When a (010)-oriented surface of K4ThO4 (space group C2/m) (5.6 Å thick film) is calculated with r2SCAN+D3(BJ) (remark: doubtful: it includes the strain energy of another functional's geometry), the surface energy is 0.85 J/m².
When a (110)-oriented surface of Ti2Mo6Al (space group C2/m) (8.3 Å thick film) is calculated with r2SCAN meta-GGA, the surface energy is 2.83 J/m².
We ran MS-PBEl on the (001) surface of Ca2MgO3 (space group Immm) (9.8 Å film) (remark: doubtful: it includes the strain energy of another functional's geometry) and found that its surface energy is 1.40 J/m².
We ran HSE06 hybrid DFT on the (100) surface of KRh2P2 (space group I4/mmm) (7.8 Å film) (remark: doubtful: it includes the strain energy of another functional's geometry) and found that its surface energy is 1.08 J/m².
We ran HSE12s on a (100)-oriented surface of La5IrGa2 (space group Pbam) (19.8 Å thick film) (remark: doubtful: it includes the strain energy of another functional's geometry) and found that its surface energy is 0.71 J/m².
We ran DFT-LDA on the (100) surface of Al2PAs (space group Pca21) (6.8 Å film) (remark: doubtful: it includes the strain energy of another functional's geometry) and found that its surface energy is 0.61 J/m².
We ran PET-MAD-S 1.6 (machine-learned potential) on a (010)-oriented surface of Ba2SrPd (space group Immm) (6.1 Å thick film) and found that its surface energy is 0.38 J/m².
We ran SevenNet-l3i5+D3(BJ) (machine-learned potential) on the (110) surface of TaRhCuGa (space group F-43m) (4.3 Å film) and found that its surface energy is 1.93 J/m².
We ran PET-MAD-S 1.6 (machine-learned potential) on a (111)-oriented surface of Cu3Si (tricopper silicide) (space group Pm-3m) (4.2 Å thick film) and found that its surface energy is 1.21 J/m².
We ran optB88-vdW on a (110)-oriented surface of Ga3PAs2 (space group Cmc21) (11.6 Å thick film) (remark: doubtful: it includes the strain energy of another functional's geometry) and found that its surface energy is 0.70 J/m².
When the (100) surface of CoPt2Cu (space group I4/mmm) (7.6 Å film) is calculated with DFT (PBEsol), the surface energy is 2.34 J/m².
We ran r2SCAN+SOC on the (10-11) surface of Au3Cu (space group P63/mmc) (10.1 Å film) (remark: doubtful: it includes the strain energy of another functional's geometry) and found that its surface energy is 1.11 J/m².